Simulation summary

CeNF (space group P4/nmm), at 300 K / r2SCAN / lattice thermal conductivity κL in the a direction: 9.9 W/(m K) / lattice thermal conductivity along the b axis: 9.9 W/(m K) / κph ∥ c: 5.0 W/(m K)
LaYF6 (space group P42/m) / r2SCAN / vibrational frequency with the highest IR intensity: 400 cm^-1 / maximum IR mode intensity: 1058 km/mol / total IR intensity: 2753 km/mol / max. polar LO freq.: 540 cm^-1
monoammine yttrium borohydride (space group Cmc21), mobile electrons / HSE06 + spin-orbit coupling / peak thermoelectric power factor per relaxation time at room temperature: 9.3 ×10¹⁰ W/(m K² s) / peak thermoelectric power factor per relaxation time at 600 K: 19 ×10¹⁰ W/(m K² s) / peak thermoelectric power factor per relaxation time at 900 K: 28 ×10¹⁰ W/(m K² s)
Pd2In2O7 (space group Fd-3m) / r2SCAN (remark: without LO-TO splitting) / maximum zone-center phonon frequency (no LO-TO splitting): 720 cm^-1
Tb2Te4O11 (space group C2/c), at 600 K / r2SCAN / median vg of heat-carrying phonons along the direction of lowest κ: 1.5 km s⁻¹ / τ_median of heat carriers along the axis of smallest κ: 5.9 ps
W3MoSe2S6 (space group P3m1) / r2SCAN and r2SCAN+rVV10 / n (E ⊥ c): 3.750 / refractive index for light polarized along the c axis: 2.408
Ca4ZnO5 (space group I4), free holes / r2SCAN + spin-orbit coupling / peak thermoelectric power factor per relaxation time at room temperature: 35 ×10¹⁰ W/(m K² s) / peak thermoelectric power factor per relaxation time at 600 K: 40 ×10¹⁰ W/(m K² s) / peak thermoelectric power factor per relaxation time at 900 K: 42 ×10¹⁰ W/(m K² s)
MoP2O7 (space group Pa-3) / r2SCAN+U (remark: has imaginary modes; without LO-TO splitting) / maximum zone-center phonon frequency (no LO-TO splitting): 1288 cm^-1